Calculated properties

Calculations on a C atom (bonded to H and 2 N; C-N 1.31 to 1.37 Å) of intact adsorbed 1,2,4-triazole on dried amorphous SiO2, with strained, exposed Si and 1.4 free OH per nm² (coverage 0.69 per nm²) with r2SCAN ΔSCF on r2SCAN+rVV10 geometries (remark: its lab check passed, but had no case like this; one small patch, and a learned potential made the glass; the surface is metastable, as it has a lower form) yield a core-level C 1s binding energy (from the vacuum level of the adsorbate-free surface, calibrated to one measured line) of 293.75 eV.
With RPBE ΔSCF on r2SCAN+rVV10 geometries, we obtain for a C atom (in CH3In; bonded to 3 H and In) of reacted InMe3 (split into CH3In (on Ru) and 2 × CH3 (on Ru)) on (2×2)-O/Ru(0001) (0.25 ML, hcp hollow) (surface coverage 0.99 nm⁻²) (remark: its lab check passed, but had no case like this; other products may be lower) a core-level C 1s binding energy (from the Fermi level, calibrated to one measured line) of 283.84 eV.